Computed values

| formula | space group | case | functional | strain energy [meV/atom] | uniaxial stress (tension positive) [GPa] |
|---|---|---|---|---|---|
| Al5C3N | P63mc | -0.5% uniaxial strain along [11-20] | PET-OMAD-S (machine-learned potential) | 0.224 | -1.257 |